DFT results

BN (F-43m), Mn on B's site
functional: DD-RSH-CAM
shortest Mn–N bond length, q = +2: 1.75 Å
Mn displacement from the ideal lattice site, charge state +2: 0.02 Å
shortest Mn–N bond length, q = +1: 1.77 Å
Mn displacement from the ideal lattice site, charge state +1: 0.06 Å
shortest Mn–N bond length, q = 0: 1.79 Å
Mn displacement from the ideal lattice site, charge state 0: 0.00 Å